Computed values

lithium magnesium indium oxide (LiMgInO3) (Imm2), (010) slab, 10.7 Å film
functional: DFT (PBEsol)
ionization energy: 5.46 eV